Calculated properties

Au2B in P63/mmc, hexagonal | MS-B86bl | DOS near EF (about ±0.2 eV): 0.316 states/eV per atom